Formula & Space group & Theory & Volume per atom [Å³ per atom] \\
\hline
Y$_{4}$N$_{3}$ & #166 & r2SCAN+D4 & 17 \\
CrP$_{2}$O$_{6}$ & #15 & r2SCAN+U & 12 \\